Calculated properties

Task: estimate the HISS result for TiRh2Al3 [P4/mmm] (+1.5% biaxial strain in the (001) plane).
Answer: lowest q = 0 optical phonon frequency ν_opt (minus sign if imaginary) 117.6 cm^-1

Q: What does hybrid DFT (HSE06) give for Ga3AlPAs3 [R3m, #160]?
A: The calculated lowest direct bandgap is 1.836 eV.

Task: estimate the DFT (PBEsol) result for NiAs-type AlP [P63/mmc] (at 4 GPa) (remark: without LO-TO splitting).
Answer: maximum zone-center phonon frequency (no LO-TO splitting) 452 cm^-1

Task: estimate the AK13 result for ordered Hf0.75Ti0.25O2 [C2/m, #12] (-0.8% (001) biaxial strain).
Answer: mean clamped-ion dielectric constant 4.792 and long-wavelength index of refraction (isotropic average) 2.189